DFT results

| formula | case | functional | remark | result |
|---|---|---|---|---|
| the reaction CNH2* → NH2* + C* on Si-terminated NiSi2(111) | - | r2SCAN+rVV10//rev-vdW-DF2 | the same calculation in rev-vdW-DF2 missed its lab check | activation barrier from the adsorbed reactant 0.95 eV |
| elementary step Ir(cyclo[C(CHCH₃)CHCHCHCH])(CHD)* → Ir(CHD)* + cyclo[C(CHCH₃)CHCHCHCH]* over Ir(111) | chd: 1,3-cyclohexadiene | RPBE//rev-vdW-DF2 | - | activation barrier from the adsorbed reactant 0.25 eV |
| reaction Cu(dmap)* → Cu* + dmap* on Al-terminated θ-CuAl2(001) | dmap: 1-dimethylamino-2-propoxide | RPBE//rev-vdW-DF2 | the saddle has no imaginary mode on a rigid slab; the surface itself rearranges | activation barrier from the adsorbed reactant 0.42 eV |
| Al(N(CH₃)₂)2Cl(ad) → Al(N(CH₃)₂)Cl(ad) + N(CH₃)₂(ad) on CoAl(110) (Al/Co-terminated) | - | RPBE//rev-vdW-DF2 | the barrier may be far too high, as the path may not begin at the reactant's lowest pose | activation barrier from the adsorbed reactant 0.82 eV; energy of the transition state relative to the gas-phase reactant -0.16 eV |
| the reaction Ru(dmbd)(CO)2* → Ru(dmbd)(CO)* + CO* on Ru(10-11) | dmbd: 2,3-dimethylbutadiene | optB88-vdW//rev-vdW-DF2 | the same calculation in rev-vdW-DF2 missed its lab check | activation barrier from the adsorbed reactant 0.20 eV |
| reaction Ti(N(CH3)2)2CpN* → Ti(N(CH3)2)CpN* + N(CH3)2* on N/Ti-terminated TiN(100) | - | RPBE//rev-vdW-DF2 | the saddle has no imaginary mode on a rigid slab; the barrier may be too low, as DFT didn't follow the whole path | activation barrier from the adsorbed reactant 0.17 eV |
| the reaction BN* → B* + N* on Al-terminated γ-TiAl(110) | - | RPBE//rev-vdW-DF2 | - | activation barrier from the adsorbed reactant 0.92 eV |
| surface reaction CHCO_ads → CHC_ads + O_ads on single-crystal Rh(111) | - | rev-vdW-DF2 | this method missed its lab check | activation barrier from the adsorbed reactant 1.83 eV |
| Al(CH₂CHCH₂)Cl* dissociation into AlCl* and CH₂CHCH₂* on the Al/Ir-terminated IrAl(110) surface | - | r2SCAN+rVV10//rev-vdW-DF2 | the same calculation in rev-vdW-DF2 missed its lab check | activation barrier from the adsorbed reactant 0.30 eV |
| surface reaction CC(O)CHC(CF₂)O_ads → CHC(CF₂)O_ads + CCO_ads over Cu(111) | - | optB88-vdW//rev-vdW-DF2 | the same calculation in rev-vdW-DF2 missed its lab check; a lower path, on which other bonds change too, may exist | activation barrier from the adsorbed reactant 0.81 eV |
| reaction C₂H₅(a) → C₂H₄(a) + H(a) on RhSi(011) in the MnP structure with Si termination (axes b < a < c) | - | RPBE//rev-vdW-DF2 | - | activation barrier from the adsorbed reactant 1.52 eV |
| CH₃NCH₂(a) → CH₃NCH(a) + H(a) on the Al-terminated (110) face of Al₃Ta | - | rev-vdW-DF2 | this method missed its lab check | activation barrier from the adsorbed reactant 1.06 eV; energy of the transition state relative to the gas-phase reactant -0.52 eV |